Task: estimate the DFT (LDA) result for ZnSc2Ta3 (P4/mmm).
Answer: V/N 18 Å³ per atom

Q: What does DFT-PBEsol give for ordered In0.5Ga0.5P0.25Sb0.75 (P3m1)?
A: The V/N is 29 Å³ per atom.

Q: What does r2SCAN+D3(BJ) give for TaFeSe3 (P21/m) (remark: not the ground state)?
A: The formation energy is -0.7 eV per atom.

Task: estimate the HISS result for Hf2NbSiC4 (P3m1).
Answer: calculated VBM–CBM gap 0.0 eV

Q: What does rVV10 give for ZnYPS (R-3m)?
A: The minimum optical phonon frequency ω_min at the Γ point (imaginary modes negative) is 40.44 cm⁻¹.

Task: estimate the r2SCAN0 result for PdTlRbF3Br (Pm).
Answer: energy of mixing ΔE_mix (reference states: Rb2PdF3Br and Tl2PdF3Br, both in space group Amm2) -0.095 meV per atom

Q: What does hybrid DFT (HSE06) give for Al3Pt2 (I4/mmm) (using the Ru2Al3 cell parameters)?
A: The calculated VBM–CBM gap is 0.0 eV.

Q: What does optPBE-vdW give for Fe3LiNa2O6 (C2/m)?
A: The formation energy is -1.6 eV per atom.

Task: estimate the hybrid DFT (HSE06) result for AuPtCa2 (Amm2).
Answer: V/N 24 Å³ per atom

Task: estimate the DFT-PBEsol result for Y4MgSe7 (Cm) (remark: doubtful).
Answer: average high-frequency dielectric constant 8.624 and long-wavelength index of refraction (isotropic average) 2.937

Task: estimate the rSCAN result for rock-salt CsF (+1.6% axial strain in the [001] direction).
Answer: calculated VBM–CBM gap 6.0 eV
In experiments on unstrained CsF (Fm-3m), the band gap is 10.0 eV.

Task: estimate the DFT (LDA) result for LuCsSe2 (P63/mmc).
Answer: calculated smallest direct gap 2.108 eV